First-principles data

When the reaction HfH2* + 2 F* → Hf vacancy + HfH2F2(g) at a top Hf atom (originally bonded to 6 F) on HfOF2 in amorphous form (surface unit cell of 1.39 nm²) is calculated with ωB97M-V//r²SCAN+rVV10 (remark: not checked against measurements; one site of one small amorphous model), the desorption energy of the etching product is 3.05 eV.
When an O vacancy near the interface of HfO2 on In-terminated InP(001) (1.2 Å into the amorphous HfO2 from interface 1, the upper cation-terminated (001) face of InP against HfO2, at a site bonded to 2 Hf + 1 In, Fermi level at the VBM of InP, against O2 molecules) is calculated with r²SCAN (remark: one site in one model; a nearby site is lower; a lower state of another sort isn't counted; a lower structure may be missing; not checked against measurements), the formation energy of the defect with charge q = +2 is 3.04 eV.
We ran rev-vdW-DF2 on the band of the antisymmetric deformation of GeH3 bonded to Ge (mixed with the antisymmetric deformation of GeH3 bonded to Si; 2 modes per cell) at the reacting site after the step Ge2H6(g) → GeH3* + GeH3* (at the two atoms of one dimer (bare Si and bare Ge)) on Si(001)-(2×1):H surface (termination intact outside the sites involved) (2.4 nm² supercell) (remark: the product may have lower forms) and found that its harmonic band position averaged over modes with intensities as weights is 846 cm⁻¹.
When one impact of a neutral 35 eV Ar atom on unpassivated a-Al2O3 (normal incidence, impact line 0.79 Å from an O atom 0.6 Å below the top and 0.88 Å from an Al atom 1.2 Å below the top, slab at 0 K) is calculated with RPBE on r²SCAN geometries (remark: not checked against measurements; one trajectory, not a mean; a learned potential made the glass), the E_final − E_initial (relaxed slab + outgoing species at rest vs. untouched slab + free projectile) is 2.04 eV.
When a nearest-neighbor Ge_{Zr}–C_{O} pair in monoclinic ZrO2 (P21/c) (charge +2, at a 3-fold site of O, C1 symmetry, local vibrational mode: the 2nd highest of 2) is calculated with r²SCAN, the fraction of the mode's kinetic energy localized on the defect's C atom is 0.63, the modal KE fraction (O neighbour, 1.29 Å from defect C) is 0.28 and the modal KE fraction (O neighbour, 1.27 Å from defect C) is 0.09.
When the 12 O atoms (those within 4 Å of the defect) at an O vacancy (charge +2; the missing O was bonded to 2 In and 1 Ga; nearest metals Ga at 1.8 Å, In at 2.0 Å, In at 2.5 Å, In at 3.4 Å and Zn at 3.5 Å) in amorphous multicomponent oxide with In, Ga and Zn cations in a mole ratio of 3:1:1 is calculated with r²SCAN (remark: not checked against measurements; a learned potential made the glass; includes a lasting rearrangement of the glass; without the cell's charged background, about 0.2 eV higher per unit of positive charge), the average defect-induced change in the initial-state O 1s binding energy of the same atoms is 0.37 eV.
We ran RPBE on r²SCAN geometries on Hf diffusing by the vacancy mechanism in VN (vanadium nitride) (P-6m2) (on the V sublattice, in a pair with one V vacancy) (remark: not checked against measurements; a structure wasn't relaxed in its final electronic state; activation energies built on it missed their lab check) and found that its migration energy in the (001) plane is 2.67 eV, its upper bound on the barrier to 3D long-range migration, Em is 2.77 eV and its energy of the highest solute–vacancy exchange transition state above the lowest-energy solute–vacancy pair is 2.06 eV.
When an O atom (neighbours Zn at 2.04 Å (which has 4 O), In at 2.07 Å (6 O), In at 2.24 Å (5 O), In at 2.29 Å (5 O); 2.71 Å from the defect) at an O vacancy (charge 0; the missing O was bonded to 3 In; nearest metals In at 1.3 Å, In at 1.9 Å, In at 2.6 Å, In at 3.6 Å and Zn at 3.8 Å) in amorphous multicomponent oxide with In, Ga and Zn cations in a mole ratio of 3:1:2 is calculated with LAK with a full core hole on r²SCAN geometries (remark: such values missed their lab check; a learned potential made the glass), the ΔE_onset (O K-edge XAS, relative to the same atom without the defect) is -0.73 eV and the O K-edge absorption centroid shift relative to the same atom without the defect is -0.01 eV.
We ran optB88-vdW on rev-vdW-DF2 geometries on an ordered monolayer of the phosphonic acid C6H2F5O3P (R-PO(OH)2 → RPO3H* + ½ H2, R = pentafluorophenyl) on unmodified tantalum (110) (molecular coverage 3.26 nm⁻², 2 per periodic cell) (remark: not checked against measurements; noisy by about 0.05 eV) and found that its bare-surface work function Φ0 is 4.97 eV.
When the reactant complex of the gas-phase silylation Cu(iPr-amd) + Si2Cl6 → Cu(SiCl3) + SiCl3N(C(CH3)(NCH(CH3)2))(CH(CH3)2) (singlet; iPr-amd: N,N'-diisopropylacetamidinate) is calculated with ωB97X-D3(BJ), the Cu–N separation for the bond that undergoes scission in the reaction is 1.95 angstrom, the Mayer bond order of the Cu–N bond broken in the reaction is 0.54, the length of the silicon–silicon bond that breaks during the reaction is 2.41 angstrom, the Mayer bond order of the Si-Si bond cleaved in the reaction is 0.86, the distance between the Cu and Si atoms that become bonded in the reaction is 2.98 angstrom and the Mayer bond order of the Cu–Si bond formed in the reaction is 0.05.
We ran RPBE//rev-vdW-DF2 on Si2H6* + F* → SiH3SiH2* + HF* on Ir(211) (12.8 F/nm² precoverage) (1.09 nm² surface supercell) (remark: not checked against measurements; the layer rearranges into a higher form than its reference, and a lower one may exist; a pose with a barely broken bond is lower; an adsorbed state may be short-lived; it may split as it lands; an adsorbate has partly split) and found that its reaction energy for separately adsorbed reactants and products is -0.83 eV.
We ran LAK on r²SCAN geometries on an O atom (bonded to 2 Ga and 1 Zn; 3.65 Å from the defect) at interstitial H (charge -1; as a hydroxyl; nearest metals Ga at 2.4 Å, Ga at 2.6 Å, Zn at 2.7 Å, Ga at 3.0 Å and Ga at 3.2 Å) in a-GaZnO (Ga:Zn = 5:1) (remark: such values missed their lab check; a learned potential made the glass; metals trap two of the electrons; includes a lasting rearrangement of the glass) and found that its C_Q (e²qQ/h) of ¹⁷O is 5.14 MHz.
We ran r²SCAN on interstitial Ar (Ar_{i}) diffusion in RhSi (rhodium silicide) (Pnma) (stable site: Ar on an Si site with the Si kicked out, topmost saddle for [010] hopping, Ar surrounded by 2 Rh and 3 Si, host Si pushed off-site) and found that its ħω of Ar (softer of two modes perpendicular to the path, fixed host) is 27 meV and its higher Ar vibrational frequency ħω normal to the jump path in a rigid host lattice is 51 meV.
We ran G0W0@ωB97X-D3(BJ)//ωB97X-D3(BJ) on gaseous InEt(hmds) (name: (bis(trimethylsilyl)amido)(ethyl)indium) (remark: not checked against measurements) and found that its ionisation energy of occupied level 25, counted from the highest, degenerate levels grouped is 23.7 eV, its ionisation energy of occupied level 26, counted from the highest, degenerate levels grouped is 23.8 eV, its ionisation energy of occupied level 27, counted from the highest, degenerate levels grouped is 24.1 eV and its ionisation energy of occupied level 28, counted from the highest, degenerate levels grouped is 24.7 eV.
When a Si atom (bonded to 4 O at 1.60 to 1.65 Å; 4.8 Å from the defect's centre; 3.0 Å into the amorphous SiO2 from the interface) at interstitial H (charge +1; 4.8 Å into the amorphous SiO2 from the interface) in a stack of SiO2 on Si0.75Ge0.25(001) strained to Si is calculated with r²SCAN ΔSCF on HSE06 geometries (remark: atoms' shifts narrowly missed their lab check; one small model of the interface; the alloy is an ordered stand-in; the frozen core made Si's shifts 12% too large in test molecules), the XPS binding-energy shift of Si 2p from the same atom's defect-free value is 0.68 eV.
We ran harmonic transition-state theory on rev-vdW-DF2 on the reaction SiHCl3* → SiCl3* + H* on Co/Si-terminated CoSi(100) precovered with 13.7 Si per nm² (1.17 nm² cell) (remark: this method missed its lab check on clean surfaces' barriers; may be too fast, as any rise to the separated fragments isn't counted) and found that its lg(k_fwd/s⁻¹) at 200 °C is 6.5, its lg(k_fwd/s⁻¹) at 300 °C is 7.5, its lg(k_fwd/s⁻¹) at 400 °C is 8.3 and its log10 γ at 300 °C, γ = reaction probability per gas-surface collision is -4.8.